- monoclinic Ag3Cr3Se2STe3 (Cm): LDA mean bond length at the Se site for 6-fold coordination 2.676 Å, mean bond length at the S site for 6-fold coordination 2.450 Å